DFT results

According to r2SCAN, Mg at the Si position (site 2 of 2) in coesite (SiO₂) (1 of 8 replaced) has a net spin magnetisation per cell of 2 μB and a highest spin magnetic moment among all atomic sites of 0.477 μB.
At the HSE06 level, Cr at the Fe position in Br4 Fe1 Li2 in Cmmm, no. 65 (1 of 4 replaced) shows a net spin magnetisation per cell of 16 μB and a highest spin magnetic moment among all atomic sites of 3.729 μB.